## MgDy$_{2}$S$_{4}$ [Pbam]
r2SCAN meta-GGA results
volume: 21.3 Å³ per atom

## Ga$_{3}$CrV$_{5}$N$_{3}$ [P3m1]
r2SCAN meta-GGA results
volume: 11.9 Å³ per atom